First-principles data

- Ba2N (R-3m): rSCAN density of states within about 0.2 eV of the Fermi level 0.537 states/eV per atom, mean Fermi velocity 3.059 10⁵ m/s
- TiW4Ru5 (P4/mmm), +0.8% biaxial strain in the (001) plane: DFT-PBEsol density of states within about 0.2 eV of the Fermi level 0.842 states/eV per atom, energy relative to the unstrained cell 2.214 meV/atom, mean in-plane stress, positive in tension 3.329 GPa
- orthorhombic NbCr2Si6 (C222), (001) in-plane biaxial strain of -2%: TPSS density of states within about 0.2 eV of the Fermi level 0.472 states/eV per atom
- rhombohedral AuVO2 (R-3m): DFT-PBEsol (remark: doubtful) density of states within about 0.2 eV of the Fermi level 0.802 states/eV per atom, mean Fermi velocity 2.875 10⁵ m/s
- WNb2C3 (P-3m1), -1% biaxial strain in the (0001) plane: DFT-r2SCAN density of states within about 0.2 eV of the Fermi level 0.402 states/eV per atom
- cubic NbP (Fm-3m): r2SCAN+rVV10 density of states within about 0.2 eV of the Fermi level 0.705 states/eV per atom, mean Fermi velocity 7.193 10⁵ m/s
- Co5Pt2Cu (P3m1), +1% biaxial strain in the (0001) plane: DFT (LDA) density of states within about 0.2 eV of the Fermi level 0.923 states/eV per atom, spin polarisation near the Fermi level -58.97 %, largest spin moment on one atom 1.824 μB
- trigonal Mn2SSe (P3m1): WC (remark: not the ground state; doubtful) density of states within about 0.2 eV of the Fermi level 0.407 states/eV per atom, spin polarisation near the Fermi level -39.09 %
- orthorhombic WMoCo5Ir (Amm2): SCAN density of states within about 0.2 eV of the Fermi level 0.504 states/eV per atom, spin polarisation near the Fermi level 13.24 %, largest spin moment on one atom 1.157 μB
- Ag (Fm-3m): DFT-PBE density of states within about 0.2 eV of the Fermi level 0.274 states/eV per atom, mean Fermi velocity 13.96 10⁵ m/s, shear modulus (Hill average) 27.53 GPa, Young's modulus (Hill average) 75.04 GPa, elastic constant C11 110.9 GPa, elastic constant C12 81.19 GPa; vs experiment: shear modulus = 30 GPa (fcc), Young's modulus = 80 GPa (bulk), C11 = 122 GPa (cubic, single crystal, 298 K, adiabatic), C12 = 89.7 GPa (fcc, single crystal, 298 K)
- tetragonal Mn3Co3Sn2 (P4mm): DFT-PBEsol (remark: not the ground state) density of states within about 0.2 eV of the Fermi level 1.151 states/eV per atom, spin polarisation near the Fermi level -29.81 %, largest spin moment on one atom 2.630 μB
- rhombohedral La2CoNiSe6 (R-3), shear strain of +3% between the [1-100] and [0001] directions: DFT-PBE density of states within about 0.2 eV of the Fermi level 0.595 states/eV per atom, spin polarisation near the Fermi level -13.18 %, largest spin moment on one atom 0.381 μB, energy relative to the unstrained cell 0.949 meV/atom, shear stress 0.470 GPa
- cubic LiBaTiH6 (F-43m): DFT (LDA) density of states within about 0.2 eV of the Fermi level 0.701 states/eV per atom, spin polarisation near the Fermi level 99.94 %, largest spin moment on one atom 0.754 μB
- hexagonal Ru3Ga (P63/mmc): DFT-PBEsol (remark: doubtful: the average over energy may be far from the value at the Fermi level itself, and can even change the other way) density of states within about 0.2 eV of the Fermi level 1.490 states/eV per atom
- hexagonal TaWO4 (P-6m2), (0001) in-plane biaxial strain of +0.75%: rVV10 density of states within about 0.2 eV of the Fermi level 0.502 states/eV per atom, mean in-plane stress, positive in tension 4.362 GPa
- Ga2Pb (P-3m1), on the lattice of Al2Pb: LAK density of states within about 0.2 eV of the Fermi level 0.458 states/eV per atom, mean Fermi velocity 12.72 10⁵ m/s
- tetragonal PtAu (P4/mmm), (110) in-plane biaxial strain of -1%: revPBE density of states within about 0.2 eV of the Fermi level 0.848 states/eV per atom, mean Fermi velocity 4.694 10⁵ m/s, energy relative to the unstrained cell 1.336 meV/atom, mean in-plane stress, positive in tension -1.059 GPa
- orthorhombic FeRhPdNi (Pmmm): DFT-PBE density of states within about 0.2 eV of the Fermi level 0.785 states/eV per atom, mean Fermi velocity 3.417 10⁵ m/s, spin polarisation near the Fermi level -7.75 %, largest spin moment on one atom 2.985 μB
- monoclinic MgAl (P2/m), [001] axis strained uniaxially by +0.5%: DFT-r2SCAN density of states within about 0.2 eV of the Fermi level 0.424 states/eV per atom
- monoclinic TaNb3Se6 (Pm), (001) in-plane biaxial strain of -1%: DFT-PBEsol density of states within about 0.2 eV of the Fermi level 0.414 states/eV per atom, energy relative to the unstrained cell 2.115 meV/atom, mean in-plane stress, positive in tension -1.553 GPa
- PbSi3CGe3 (Pmm2), +2% biaxial strain in the (100) plane: DFT-PBEsol density of states within about 0.2 eV of the Fermi level 0.216 states/eV per atom, energy relative to the unstrained cell 7.964 meV/atom, mean in-plane stress, positive in tension 3.269 GPa
- Ag3In4 (I4/mmm), -1.5% biaxial strain in the (001) plane: PBE+D3(BJ) density of states within about 0.2 eV of the Fermi level 0.315 states/eV per atom
- Ag2NiSn (Fm-3m): DFT-r2SCAN density of states within about 0.2 eV of the Fermi level 0.465 states/eV per atom, mean Fermi velocity 7.076 10⁵ m/s
- orthorhombic Ti4CN3 (Cmmm): LDA (VWN) density of states within about 0.2 eV of the Fermi level 0.371 states/eV per atom
- monoclinic CuZr (Cm), (001) in-plane biaxial strain of +1%: DFT (LDA) density of states within about 0.2 eV of the Fermi level 1.021 states/eV per atom
- tetragonal TiNbN2 (P4/mmm), uniaxial [001] strain of +1.6%, laterally clamped: SCAN (remark: doubtful: the k-mesh, or the interpolation on it, may be too coarse) density of states within about 0.2 eV of the Fermi level 0.473 states/eV per atom, mean Fermi velocity 7.544 10⁵ m/s
- tetragonal BaPbO2S (P4/mmm), at 3 GPa: DFT-PBE (remark: doubtful) density of states within about 0.2 eV of the Fermi level 0.244 states/eV per atom
- tetragonal Fe2CoNi2 (I4mm): DFT-PBEsol density of states within about 0.2 eV of the Fermi level 1.040 states/eV per atom, spin polarisation near the Fermi level -68.81 %, largest spin moment on one atom 2.707 μB
- monoclinic Nb4W3Mo (Pm): DFT-r2SCAN density of states within about 0.2 eV of the Fermi level 0.634 states/eV per atom
- trigonal NbMoN2 (P-3m1), +2.4% biaxial (10-10) strain at constant perpendicular cell length: DFT-PBE density of states within about 0.2 eV of the Fermi level 0.447 states/eV per atom, mean Fermi velocity 5.411 10⁵ m/s, energy relative to the unstrained cell 29.47 meV/atom, mean in-plane stress, positive in tension 17.64 GPa
- BaSb2 (P21/m): DFT-PBE (remark: doubtful) density of states within about 0.2 eV of the Fermi level 0.128 states/eV per atom
- monoclinic TaHf2N3 (Cm): DFT-PBEsol density of states within about 0.2 eV of the Fermi level 0.520 states/eV per atom